[harmonic transition-state theory on RPBE//rev-vdW-DF2] the reaction Ni(Me-amd)* → Ni(CH3NC(CH3)NCH2)* + H* on Ni-terminated δ-Ni2Si(100) (axes b < a < c), Me-amd: N,N'-dimethylacetamidinate (remark: the barrier may be too low, as DFT didn't follow the whole path): log10 of the rate constant of the forward reaction in s⁻¹ at 200 °C = 5.0, log10 of the rate constant of the forward reaction in s⁻¹ at 300 °C = 6.4, log10 of the rate constant of the forward reaction in s⁻¹ at 400 °C = 7.4, log10 of the reverse rate constant in s⁻¹ at 300 °C, per site at unit coverages = 8.3